formula & system & theory & remark & shortest Al–Al bond [Å] & longest Al–Al bond length [Å] & interatomic distance of the Al-Pt bond (substrate to adsorbate) [Å] \\
\hline
bare Al(111) slab & surface Al atom (bonded to 9 Al, and to Pt of the adsorbate; level with the adsorbate-free surface's top heavy atom) beside reacted Pt(MeCp)Me3 (split into C3H9Pt (on Al) and C6H7 (on Al)), surface concentration Γ = 0.91 nm⁻² & r²SCAN+rVV10 & other products may be lower & 2.76 & 3.00 & 2.52 \\